{"compound": "Si", "space_group": "Fd3̄m", "system": "nitrogen replacing silicon at the Shockley partial of 90° character, Burgers vector 1/6⟨112⟩, line along ⟨110⟩, glide plane (111), core structure: glide set, with the double-period reconstruction, one defect per 15.4 Å of line", "method": "dielectric-dependent r²SCAN hybrid on r²SCAN geometries", "remark": "the same calculation in r2SCAN missed its lab check", "binding energy to the dislocation (positive if they attract, charge 0) [eV]": 1.27}
{"compound": "GaN (gallium nitride)", "space_group": "P6₃mc", "system": "Si_Ga at the perfect basal screw dislocation, Burgers vector 1/3⟨11-20⟩, line along ⟨11-20⟩, core structure: shuffle set, in the middle of a six-membered ring, one defect per 12.7 Å of line", "method": "dielectric-dependent r²SCAN hybrid on r²SCAN geometries", "remark": "the same calculation in r2SCAN missed its lab check in Si", "binding energy to the dislocation (positive if they attract, charge +1) [eV]": 0.12}